Computed values

## La3ScGa2 (Ibam)
DFT (r2SCAN) results
net magnetization: 0.36 μB per atom

## Y3TiFe8 (R3m)
DFT (r2SCAN) results
net magnetization: 1.16 μB per atom

## Ti10Ga6N (P-31m)
DFT (r2SCAN) results
net magnetization: 0.21 μB per atom

## MnNi12In3 (P4/mmm)
DFT (r2SCAN) results
net magnetization: 0.53 μB per atom

## LaTi3O7 (P21/m)
r²SCAN+U results
net magnetization: 0.00 μB per atom

## Ta4Ru5Sn (P4/mmm)
DFT (r2SCAN) results
net magnetization: 0.24 μB per atom

## USnCl6 (P-31c)
r²SCAN+U results
net magnetization: 0.25 μB per atom

## TlCeCdTe3 (Cmcm)
r²SCAN+rVV10 results
net magnetization: 0.00 μB per atom

## BiCrBr6 (C2)
r²SCAN+U+rVV10 results
net magnetization: 0.38 μB per atom

## La5Fe2Al3 (Cmcm)
DFT (r2SCAN) results
net magnetization: 0.00 μB per atom

## AgSnCl6 (C2/m)
r²SCAN+rVV10 results
net magnetization: 0.00 μB per atom

## Ta2Mn3Os (R-3m)
DFT (r2SCAN) results
net magnetization: 0.00 μB per atom